Computed values

SiS2 (Ibam), at 6 GPa by HSE06+D3(BJ) → calculated energy band gap 3.26 eV
MgHgS2 (P3m1), +2.25% uniaxial strain along [1-100] by DD-RSH-CAM → calculated energy band gap 1.97 eV
AlLaZnIn2 (I4mm) by vdW-DF3-opt1 → calculated energy band gap 0.00 eV
RbTaSe2 (P-6m2) by DFT-HSE06 → calculated energy band gap 0.96 eV
AlGaIn₂P₄ (Pm, No. 6) by GLLB-SC → calculated energy band gap 1.84 eV; vs observed: Al0.25Ga0.25In0.5P (alloy, F-43m): band gap = 2.25 eV (disordered alloy, at direct-indirect crossover composition)
CGe₃ (P3m1, No. 156) by DFT-HSE06 → calculated energy band gap 0.00 eV
Al₂NbTi (P4/mmm, No. 123) by DFT (LDA) → calculated energy band gap 0.00 eV
GaTaZr (Imma, No. 74) by r2SCAN+SOC → calculated energy band gap 0.00 eV